{"compound": "Nb5Al(010) slab", "space_group": "Cmmm", "system": "d_slab = 6.8 Å", "method": "r2SCAN+SOC", "remark": "doubtful: it includes the strain energy of another functional's geometry", "specific surface energy [J m-2]": 2.62}
{"compound": "BaRh2F12", "space_group": "P-1", "method": "HSE06+D3(BJ)", "theoretical widest band gap in the vicinity of the Fermi level [eV]": 2.178, "theoretical E_LUMO − E_HOMO [eV]": 1.994, "largest local magnetic moment (spin contribution) [Bohr magnetons]": 1.135}
{"compound": "MgScRhPd", "space_group": "F-43m", "method": "PET-MAD-S 1.6 (machine-learned potential)", "Hill-averaged shear modulus G_H [GPa]": 42.35, "Young's modulus E in the Hill approximation [GPa]": 113.2, "C11 [GPa]": 149.6, "C12 [GPa]": 98.69, "C44 [GPa]": 59.58, "Hill-averaged Poisson ratio": 0.337}
{"compound": "FeCo3Rh4As8", "space_group": "Cm", "method": "DFT-HSE06", "remark": "doubtful: it includes the strain energy of another functional's geometry", "formation energy referenced to the Pmn21 phases of CoRhAs2 and FeRhAs2 [meV/atom]": 0.960}